DFT results

Calculations on an O atom (bonded to 1 In and 3 Ga at 1.89 to 2.21 Å) in amorphous 1:4:1 indium-gallium-zinc oxide (non-defective cell, melt-quench realization 8) with LAK on r²SCAN geometries (remark: such values missed their lab check; a learned potential made the glass) yield a C_Q(¹⁷O) of -2.02 MHz.

Calculations on an O atom (bonded to 1 In and 2 Ga; 3.64 Å from the defect) at interstitial H (charge +1; as a hydroxyl; nearest metals Ga at 2.4 Å, In at 2.6 Å, In at 2.7 Å, In at 3.0 Å and Ga at 3.1 Å) in amorphous In-Ga oxide (In:Ga = 1:2) with r²SCAN (remark: such values missed their lab check; a learned potential made the glass) yield a C_Q(¹⁷O) of 4.84 MHz and a η (EFG) of 0.33.

Calculations on an O atom (bonded to 1 In, 1 Ga and 2 Zn; 3.92 Å from the defect) at interstitial H (charge -1; as H on metal; nearest metals Ga at 1.6 Å, Ga at 1.8 Å, Ga at 2.8 Å, In at 3.0 Å and Ga at 3.2 Å) in amorphous 1:2:1 indium-gallium-zinc oxide with r²SCAN (remark: such values missed their lab check; a learned potential made the glass; usually not the lowest form at this charge) yield a C_Q(¹⁷O) of -2.57 MHz and a η (EFG) of 0.52.

With r²SCAN with semicore states, we obtain for an O atom (bonded to 3 Ga and 1 Zn at 1.90 to 2.12 Å) in a-GaZnO (Ga:Zn = 1:1) (non-defective cell, melt-quench realization 4) (remark: such values missed their lab check; a learned potential made the glass) a C_Q(¹⁷O) of 3.09 MHz.

With r²SCAN, we obtain for an O atom (bonded to 1 In and 2 Ga; 3.01 Å from the defect) at an O vacancy holding one H (charge -1; as H on metal; the missing O was bonded to 3 In and 1 Ga; nearest metals In at 1.9 Å, Ga at 2.1 Å, In at 2.1 Å, In at 2.6 Å and In at 3.3 Å) in a-InGaO (In:Ga = 2:1) (remark: such values missed their lab check; a learned potential made the glass; the structure isn't a minimum in HSE06; it may ionize in a larger cell; metals trap two of the electrons, and in HSE06 such forms are almost never as stable as charge +1) a C_Q(¹⁷O) of 6.25 MHz and a η (EFG) of 0.53.

With r²SCAN, we obtain for an O atom (of a hydroxyl; neighbours Zn at 2.02 Å (which has 4 O), Zn at 2.06 Å (4 O), Zn at 2.07 Å (2 O); H at 1.017 Å; 1.02 Å from the defect) at interstitial H (charge -1; as a hydroxyl; nearest metals Zn at 2.5 Å, Zn at 2.5 Å, Zn at 2.6 Å, Zn at 2.6 Å and Zn at 2.9 Å) in a-GaZnO (Ga:Zn = 1:5) (remark: such values missed their lab check; a learned potential made the glass; it may ionize in a larger cell; metals trap two of the electrons, and in HSE06 such forms are almost never as stable as charge +1; includes a lasting rearrangement of the glass; the sign means little, as η is near 1) a C_Q(¹⁷O) of 2.66 MHz and a η (EFG) of 0.90.

Calculations on an O atom (bonded to 2 Ga and 1 Zn; 2.42 Å from the defect) (the higher in coupling of 2 such) at interstitial H (charge -1; as a hydroxyl; nearest metals Ga at 2.5 Å, Zn at 2.6 Å, Ga at 2.7 Å, Zn at 2.8 Å and Ga at 3.0 Å) in a-GaZnO (Ga:Zn = 5:1) with LAK on r²SCAN geometries (remark: such values missed their lab check; a learned potential made the glass; metals trap two of the electrons) yield a C_Q(¹⁷O) of 4.53 MHz.

With LAK on r²SCAN geometries, we obtain for an O atom (bonded to 3 Ga; 2.62 Å from the defect) at an O vacancy holding one H (charge -1; as H on metal; the missing O was bonded to 3 Ga; nearest metals Ga at 1.8 Å, Ga at 1.8 Å, Ga at 2.0 Å, Ga at 3.3 Å and Ga at 3.6 Å) in a-InGaO (In:Ga = 1:5) (remark: such values missed their lab check; a learned potential made the glass; metals trap two of the electrons, and in HSE06 such forms are almost never as stable as charge +1) a C_Q(¹⁷O) of 4.89 MHz.

With r²SCAN, we obtain for an O atom (bonded to 1 In and 2 Ga; to 1 In and 3 Ga without the defect; 3.74 Å from the defect) at interstitial H (charge -1; as a hydroxyl; nearest metals In at 2.5 Å, In at 2.5 Å, In at 2.6 Å, In at 2.8 Å and Ga at 3.0 Å) in amorphous In-Ga oxide (In:Ga = 1:1) (remark: such values missed their lab check; a learned potential made the glass; metals trap two of the electrons, and in HSE06 such forms are almost never as stable as charge +1; includes a lasting rearrangement of the glass) a C_Q(¹⁷O) of 5.43 MHz and a η (EFG) of 0.20.

Calculations on an O atom (bonded to 2 In, 1 Ga and 1 Zn; 3.89 Å from the defect) at an O vacancy (charge +2; the missing O was bonded to 2 In, 1 Ga and 1 Zn; nearest metals Ga at 2.0 Å, In at 2.1 Å, Zn at 2.2 Å, In at 2.2 Å and In at 3.4 Å) in amorphous 3:2:1 indium-gallium-zinc oxide with LAK on r²SCAN geometries (remark: such values missed their lab check; a learned potential made the glass) yield a C_Q(¹⁷O) of -3.07 MHz.